First-principles data

| Formula | Symmetry | Case | Method | In nearest-neighbour distance at the dislocation core (q = 0) [Å] | Loewdin partial charge of the indium atom at the dislocation core, for overall defect charge 0 [e] | Lowest-energy site to core center distance (q = 0) [Å] | Voronoi excess volume, before segregation, of its most favourable core site at charge 0 [%] |
|---|---|---|---|---|---|---|---|
| BP | F-43m | In on B's site at the P core of the 30° Shockley partial, Burgers vector 1/6⟨112⟩, line along ⟨110⟩, glide plane (111), core structure: glide set, with its core atoms paired along the line, one defect per 12.8 Å of line | r²SCAN | 2.34 | 0.24 | 2.5 | 7.0 |